DFT results

- hydroxylated anatase TiO<sub>2</sub>(001) surface (4.7 terminal OH/nm²), surface Ti atom (bonded to 4 O, and to 2 F of the adsorbate; 1.7 Å below the adsorbate-free surface's top heavy atom) beside reacted NF3 (split into NO (with O from the slab, with no bond to the surface) and 3 × F (on Ti)), coverage 0.78 per nm²: r²SCAN ΔSCF on r²SCAN+rVV10 geometries (remark: its lab check passed, but had no case like this; the real surface's full reconstruction is left out; other products may be lower; less sure, as electrons probably drifted into a level that the hole pulls down; less sure for a transition metal in a compound) binding energy offset of the titanium 2p3/2 photoemission peak from the substrate's own peak 0.48 eV, Ti 2p3/2 core-level shift from the substrate line (final-state part only) 0.24 eV
- bare TiN(100), surface Ti atom (bonded to 5 N, and to C of the adsorbate; 0.1 Å below the adsorbate-free surface's top heavy atom) beside intact adsorbed CH2, coverage 0.86 per nm²: PBEsol ΔSCF on r²SCAN+rVV10 geometries (remark: its lab check passed, but had no case like this) binding energy offset of the titanium 2p3/2 photoemission peak from the substrate's own peak 0.08 eV